Simulation summary

orthorhombic CoZrHf (Fddd)
functional: DFT (r2SCAN)
electrons per atom (filled shells, Hf 5d): 3.1
band centre from the Fermi level (filled shells, Hf 5d): -1.79 eV
electrons per atom (filled shells, Zr 4d): 3.1
band centre from the Fermi level (filled shells, Zr 4d): -1.79 eV
electrons per atom (filled shells, Co 3d): 7.9
band centre from the Fermi level (filled shells, Co 3d): -1.99 eV

orthorhombic AlNi2Y6 (Immm)
functional: DFT (r2SCAN)
electrons per atom (filled shells, Y 4d): 2.1
band centre from the Fermi level (filled shells, Y 4d): -1.50 eV
electrons per atom (filled shells, Ni 3d): 8.9
band centre from the Fermi level (filled shells, Ni 3d): -2.07 eV
electrons per atom (filled shells, Al 3p): 2.5
band centre from the Fermi level (filled shells, Al 3p): -1.68 eV

YNi2Ga2 (I4/mmm)
functional: DFT (r2SCAN)
electrons per atom (filled shells, Ga 4p): 2.5
band centre from the Fermi level (filled shells, Ga 4p): -2.87 eV

tetragonal Mo2PbSrO8 (I-4m2)
functional: DFT (r2SCAN)
electrons per atom (filled shells, O 2p): 4.8
band centre from the valence band top (filled shells, O 2p): -2.02 eV

tetragonal AlAu14Ag (P4/mmm)
functional: DFT (r2SCAN)
electrons per atom (filled shells, Ag 4d): 9.9
band centre from the Fermi level (filled shells, Ag 4d): -4.66 eV
electrons per atom (filled shells, Au 5d): 9.8
band centre from the Fermi level (filled shells, Au 5d): -4.48 eV
electrons per atom (filled shells, Al 3p): 2.5
band centre from the Fermi level (filled shells, Al 3p): -4.53 eV

monoclinic RuLi4O5 (C2/c)
functional: DFT (r2SCAN)
electrons per atom (filled shells, Ru 4d): 5.4
band centre from the valence band top (filled shells, Ru 4d): -5.25 eV
electrons per atom (filled shells, O 2p): 5.0
band centre from the valence band top (filled shells, O 2p): -3.01 eV

hexagonal Sn4Zr5 (P63/mcm)
functional: DFT (r2SCAN)
electrons per atom (filled shells, Zr 4d): 3.2
band centre from the Fermi level (filled shells, Zr 4d): -1.68 eV
electrons per atom (filled shells, Sn 5s): 1.3
band centre from the Fermi level (filled shells, Sn 5s): -7.74 eV
electrons per atom (filled shells, Sn 5p): 2.9
band centre from the Fermi level (filled shells, Sn 5p): -2.66 eV

C3H8CoN2O6 (P212121)
functional: r2SCAN+U+rVV10
electrons per atom (filled shells, C 2p): 1.9
band centre from the valence band top (filled shells, C 2p): -6.61 eV
electrons per atom (filled shells, O 2p): 4.8
band centre from the valence band top (filled shells, O 2p): -3.85 eV